Calculated properties

According to transition-state theory on HSE06-D3(BJ)//r²SCAN+rVV10, the reaction [C2H3O2]* + HfCp(OMe)3 → OMe* + [C2H3O2]Hf(C5H5)(OMe)2 (HfCp(OMe)3 = (cyclopentadienyl)trimethoxohafnium) at a full inhibitor layer of acetic acid (bound by AcOH + OH* → C2H3O2* + H2O; 3.4 per nm²) on amorphous SiO2 with 4.1 OH per nm² (1.45 nm² cell, gas at 10 Pa) (remark: not checked against measurements; one patch of a glass that a learned potential made; the slab has a lower form; with estimated vibrations) has a log10 of the rate constant of the reaction from the adsorbed state in s⁻¹ (250 °C) of 5.8.
According to transition-state theory on rev-vdW-DF2//r²SCAN+rVV10, the reaction MoCl5 → MoCl5* (between the inhibitors) at a full inhibitor layer of butanal (bound by butanal → C4H7O* + ½ H2; 3.8 per nm²) on bare Ru(0001) (1.57 nm² cell, gas at 10 Pa) (remark: not checked against measurements; from a constrained structure, not a true saddle; the adsorbed precursor is ionized, so this holds only at about one per cell; the top may be a constrained point on the way into the layer; with estimated vibrations) has a log10 of the rate constant of the reaction from the adsorbed state in s⁻¹ (400 °C) of 10.4.
At the transition-state theory on optB88-vdW//r²SCAN+rVV10 level, the reaction O-H* + HfCp(NMe2)3 → O-Hf(NMe2)3* + CpH (HfCp(NMe2)3 = (cyclopentadienyl)tris(dimethylamido)hafnium) on amorphous HfO2 with 6.7 OH/nm² (10 Pa gas pressure, 1.19 nm² cell) (remark: r2SCAN+rVV10 missed its lab check on sticking probabilities; a higher saddle may lie on the way; crowded by its periodic images; includes a rearrangement of the surface; one patch of a glass that a learned potential made; other bonds change too; with estimated vibrations) shows a log10 of the rate constant of the reaction from the adsorbed state in s⁻¹ (250 °C) of 3.5.
At the transition-state theory on optB88-vdW//r²SCAN+rVV10 level, the reaction O-[C3H9Si]* + MoOF4 → O-MoOF3* + [C3H9Si]F at a full inhibitor layer of (dimethylamino)trimethylsilane (bound by SiMe3(NMe2) + H* → SiC3H9* + C2H7N; 2.7 per nm²) on amorphous Al2O3 with 7.2 OH/nm² (10 Pa gas pressure, 1.11 nm² cell) (remark: not checked against measurements; an unconfirmed saddle; one patch of a glass that a learned potential made; the slab has a lower form; with estimated vibrations) shows a log10 of the rate constant of the reaction from the adsorbed state in s⁻¹ (400 °C) of 4.3.
At the transition-state theory on rev-vdW-DF2//r²SCAN+rVV10 level, the reaction N-H* + Hf(NMe2)4 → N-Hf(NMe2)3* + HNMe2 (Hf(NMe2)4 = tetrakis(dimethylamido)hafnium) at a full inhibitor layer of pivalic acid (bound by tBuCOOH + NH2* → C5H9O2* + NH3; 3.4 per nm²) on amorphous Si3N4 surface with 4.3 NH2 nm⁻² and 4.3 NH nm⁻² (10 Pa gas pressure, 1.16 nm² cell) (remark: not checked against measurements; from a constrained structure, not a true saddle; its edge-sharing tetrahedra may be unusually reactive; one patch of a glass that a learned potential made; the slab has a lower form; with estimated vibrations) shows a log10 of the rate constant of the reaction from the adsorbed state in s⁻¹ (250 °C) of -84.5.
According to transition-state theory on HSE06-D3(BJ)//r²SCAN+rVV10, the reaction MoOCl4* + H2 → MoHCl4(OH)* on amorphous Ta2O5 (4.7 OH/nm²) after dissociative adsorption of MoCl5 to MoCl4* and Cl* (one surface O transferred to Mo in the relaxed product) (10 Pa gas pressure, 1.27 nm² cell) (remark: not checked against measurements; a higher saddle may lie on the way; one patch of a glass that a learned potential made; the precursor's own reaction is doubtful; the reference surface relaxed to a lower form; the slab has a lower form; with estimated vibrations) has a log10 of the rate constant of the reaction from the adsorbed state in s⁻¹ (250 °C) of -9.0.
According to transition-state theory on rev-vdW-DF2//r²SCAN+rVV10, the reaction Ru(tmm)(CO)3 → Ru(tmm)(CO)2* + CO (Ru(tmm)(CO)3 = tricarbonyl(trimethylenemethane)ruthenium) at a full inhibitor layer of acetic acid (bound by AcOH + OH* → C2H3O2* + H2O; 4.1 per nm²), less one molecule per cell, on amorphous TiO2 with 4.1 OH/nm² (10 Pa gas pressure, 1.46 nm² cell) (remark: not checked against measurements; from a constrained structure, not a true saddle; one patch of a glass that a learned potential made; with estimated vibrations) has a log10 of the rate constant of the reaction from the adsorbed state in s⁻¹ (250 °C) of -3.3.
According to transition-state theory on rev-vdW-DF2//r²SCAN+rVV10, the reaction [C4H9S]* + Ru(EtCp)2 → EtCp* + [C4H9S]Ru(EtCp) (Ru(EtCp)2 = bis(ethylcyclopentadienyl)ruthenium) at a full inhibitor layer of butanethiol (bound by BuSH → C4H9S* + ½ H2; 6.1 per nm²), less one molecule per cell, on clean (111) surface of copper (10 Pa gas pressure, 1.48 nm² cell) (remark: not checked against measurements; a higher saddle may lie on the way; an inhibitor lifts off the surface, over an unknown barrier; an unconfirmed saddle; includes a rearrangement of the surface; the top may be a constrained point on the way into the layer; with estimated vibrations) has a log10 of the rate constant of the reaction from the adsorbed state in s⁻¹ (250 °C) of -12.9.
According to transition-state theory on optB88-vdW//r²SCAN+rVV10, the reaction Mo(CO)6 → Mo(CO)6* (between the inhibitors) at a full inhibitor layer of trimethylamine (bound by NMe3 → C3H8N* + ½ H2; 3.3 per nm²) on clean (110) surface of molybdenum (10 Pa gas pressure, 1.54 nm² cell) (remark: not checked against measurements; from a constrained structure, not a true saddle; the top may be a constrained point on the way into the layer; with estimated vibrations) has a log10 of the rate constant of the reaction from the adsorbed state in s⁻¹ (250 °C) of 6.6.
According to transition-state theory on optB88-vdW//r²SCAN+rVV10, the reaction Hf(NMe2)4 → Hf(NMe2)3* + NMe2* (Hf(NMe2)4 = tetrakis(dimethylamido)hafnium) at a full inhibitor layer of ethanol (bound by EtOH → C2H5O* + ½ H2; 6.7 per nm²), less one molecule per cell, on bare W(110) (1.48 nm² cell, gas at 10 Pa) (remark: not checked against measurements; from a constrained structure, not a true saddle; its electronic state is in doubt; the reference layer relaxed to a lower form; with estimated vibrations) has a log10 of the rate constant of the reaction from the adsorbed state in s⁻¹ (250 °C) of -20.9.
According to transition-state theory on ωB97M-V//r²SCAN+rVV10, the reaction Ru(tmm)(CO)3 → Ru(tmm)(CO)2* + CO (Ru(tmm)(CO)3 = tricarbonyl(trimethylenemethane)ruthenium) at a full inhibitor layer of butanethiol (bound by BuSH + OH* → C4H9S* + H2O; 3.0 per nm²), less one molecule per cell, on hydroxylated m-ZrO2(-111), bridging OH coverage 4.5 nm⁻² (10 Pa gas pressure, 1.33 nm² cell) (remark: not checked against measurements; from a constrained structure, not a true saddle; the constraint may raise the top; with estimated vibrations) has a log10 of the rate constant of the reaction from the adsorbed state in s⁻¹ (250 °C) of -4.4.
At the transition-state theory on optB88-vdW//r²SCAN+rVV10 level, the reaction Hf(NMe2)4 → Hf(NMe2)3* + NMe2* (Hf(NMe2)4 = tetrakis(dimethylamido)hafnium) at a full inhibitor layer of (dimethylamino)trimethylsilane (bound by SiMe3(NMe2) → SiC5H14N* + ½ H2; 2.0 per nm²) on bare Co(0001) (1.47 nm² cell, gas at 10 Pa) (remark: not checked against measurements; a structure isn't fully relaxed; from a constrained structure, not a true saddle; the inhibitors move aside, over an unknown barrier; with estimated vibrations) shows a log10 of the rate constant of the reaction from the adsorbed state in s⁻¹ (250 °C) of -12.5.
At the transition-state theory on rev-vdW-DF2//r²SCAN+rVV10 level, the reaction MoCl5 → MoCl4* + Cl* at a full inhibitor layer of aniline (bound by aniline → C6H6N* + ½ H2; 4.3 per nm²) on bare NiAl(110) (0.92 nm² cell, gas at 10 Pa) (remark: not checked against measurements; from a constrained structure, not a true saddle; the adsorbed precursor is ionized, so this holds only at about one per cell; the inhibitors move aside, over an unknown barrier; the top may be a constrained point on the way into the layer; with estimated vibrations) shows a log10 of the rate constant of the reaction from the adsorbed state in s⁻¹ (400 °C) of -4.8.
At the transition-state theory on rev-vdW-DF2//r²SCAN+rVV10 level, the reaction Mo(MeCp)(CO)2(NO) → Mo(MeCp)(CO)(NO)* + CO* (Mo(MeCp)(CO)2(NO) = dicarbonyl(methylcyclopentadienyl)(nitrosyl)molybdenum) on clean TiN(100) (10 Pa gas pressure, 1.16 nm² cell) (remark: this method missed its lab check on sticking probabilities; with estimated vibrations) shows a log10 of the rate constant of the reaction from the adsorbed state in s⁻¹ (250 °C) of 3.7.